{"compound": "gas-phase reaction Ru(EtCp)(dmpd) + Si(OH)4 → Ru(OSi(OH)3)(dmpd) + EtCpH", "system": "second reactant: a molecular model of a silanol, in a model with no Si-H; surface modeled: silica; EtCpH: 1-ethylcyclopentadiene, dmpd: 2,4-dimethylpentadienyl", "method": "ωB97M-V//ωB97X-D3(BJ)", "Eckart tunneling factor at the highest transition state (100 °C)": 1, "Eckart tunneling factor at the highest transition state (200 °C)": 1, "Eckart tunneling factor at the highest transition state (300 °C)": 1, "Eckart tunneling factor at the highest transition state (400 °C)": 1}
{"compound": "ligand-exchange pathway from NbI5 + SiH2Cl2 to NbClI4 + SiH2ClI in the gas phase", "method": "ωB97M-V//ωB97X-D3(BJ)", "Eckart tunneling factor at the highest transition state (100 °C)": 1, "Eckart tunneling factor at the highest transition state (200 °C)": 1, "Eckart tunneling factor at the highest transition state (300 °C)": 1, "Eckart tunneling factor at the highest transition state (400 °C)": 1}
{"compound": "gas-phase reaction Ru(chd)(CO)2 + Si(OH)2(OSiH3)2 → RuH(OSi(OH)(OSiH3)2)(chd)(CO)2", "system": "second reactant: a molecular model of a geminal silanol; surface modeled: silica; chd: 1,3-cyclohexadiene", "method": "ωB97M-V//ωB97X-D3(BJ)", "Eckart tunneling factor at the highest transition state (100 °C)": 2.8, "Eckart tunneling factor at the highest transition state (200 °C)": 1.8, "Eckart tunneling factor at the highest transition state (300 °C)": 1.5, "Eckart tunneling factor at the highest transition state (400 °C)": 1.3}
{"compound": "ligand-exchange pathway from Rh(CH2CHCH2)3 + SiCl4 to Rh(CH2CHCH2)2Cl + SiCl3CH2CHCH2 in the gas phase", "method": "ωB97M-V//ωB97X-D3(BJ)", "Eckart tunneling factor at the highest transition state (100 °C)": 1, "Eckart tunneling factor at the highest transition state (200 °C)": 1, "Eckart tunneling factor at the highest transition state (300 °C)": 1, "Eckart tunneling factor at the highest transition state (400 °C)": 1}
{"compound": "gas-phase reaction CH3CH2OH + Si(OH)3(Si(OH)3) → SiH(OH)3 + Si(OH)3(OCH2CH3)", "system": "second reactant: a molecular model of an oxygen vacancy, which is an Si-Si bond; surface modeled: silica", "method": "ωB97M-V//ωB97X-D3(BJ)", "Eckart tunneling factor at the highest transition state (100 °C)": 1, "Eckart tunneling factor at the highest transition state (200 °C)": 1, "Eckart tunneling factor at the highest transition state (300 °C)": 1, "Eckart tunneling factor at the highest transition state (400 °C)": 1}
{"compound": "gas-phase reaction Si(CH3)2(N(CH3)2)2 + Si(NH2)4 → Si(CH3)2(N(CH3)2)(NHSi(NH2)3) + HN(CH3)2", "system": "second reactant: a molecular model of an amino group; surface modeled: silicon nitride", "method": "ωB97M-V//ωB97X-D3(BJ)", "Eckart tunneling factor at the highest transition state (100 °C)": 1, "Eckart tunneling factor at the highest transition state (200 °C)": 1, "Eckart tunneling factor at the highest transition state (300 °C)": 1, "Eckart tunneling factor at the highest transition state (400 °C)": 1}
{"compound": "gas-phase reaction HfI4 + Si(OH)(CH3)(OSiH3)2 → Hf(OSi(CH3)(OSiH3)2)I3 + HI", "system": "second reactant: a molecular model of a silanol beside a methyl; surface modeled: a low-k organosilicate", "method": "ωB97M-V//ωB97X-D3(BJ)", "remark": "another of the model's groups binds in the highest saddle, which may lie too low", "Eckart tunneling factor at the highest transition state (100 °C)": 1, "Eckart tunneling factor at the highest transition state (200 °C)": 1, "Eckart tunneling factor at the highest transition state (300 °C)": 1, "Eckart tunneling factor at the highest transition state (400 °C)": 1}
{"compound": "gas-phase ligand exchange SiH3N(CH3)2 + SiH3N(CH3)2 → SiH2(N(CH3)2)2 + SiH4", "method": "ωB97M-V//ωB97X-D3(BJ)", "Eckart tunneling factor at the highest transition state (100 °C)": 1.1, "Eckart tunneling factor at the highest transition state (200 °C)": 1, "Eckart tunneling factor at the highest transition state (300 °C)": 1, "Eckart tunneling factor at the highest transition state (400 °C)": 1}